Computed values

| Formula | Space group | Functional | Result |
|---|---|---|---|
| Ti<sub>4</sub>Pt<sub>5</sub>Zn | P4/mmm | r2SCAN meta-GGA | average Bader charge of Ti 1.43 e; average Bader charge of Pt -1.26 e; average Bader charge of Zn 0.57 e |
| Mg3Ga12Al | P4/mmm | r2SCAN meta-GGA | compression modulus 60 GPa |
| ZnFeSiO<sub>4</sub>·H<sub>2</sub>O | Cc | r2SCAN+U | DOS effective mass m<sub>d</sub>* of the conduction band 0.43 m_0; N<sub>C</sub> (300 K) 7e+18 cm⁻³; energy separation to the next conduction band of the same spin 0.95 eV; effective mass (holes) 21 m_0; hole density-of-states effective mass 15 m_0; N<sub>v</sub> at room temperature 1.4e+21 cm⁻³ |
| Sc<sub>5</sub>PdPt<sub>2</sub> | Pbam | r2SCAN meta-GGA | N(E<sub>F</sub>) with SOC 0.68 per eV per atom |